First-principles data

crystal  symmetry  case  method  remark  electron effective mass [electron masses]
B5N4P  I-4  -  PBEsol  doubtful  0.36
MgSnSi2O6  R3  sheet, 1 layer  r2SCAN+rVV10  -  1.02
Zn2InPN4  Pmn2_1  -  r2SCAN  -  0.26
Lu2MoWN6  R3  -  PBEsol  -  0.54
Mg2GeO4  R-3  -  PBEsol+D3(BJ)  -  0.38
MgI2  P3m1  sheet, 2 layers  optB86b-vdW  -  0.40
Tl2ReBr6  C2/m  -  vdW-DF2  not the ground state  0.80
Na2Te2AsPO10  P1  -  r2SCAN-L  -  1.47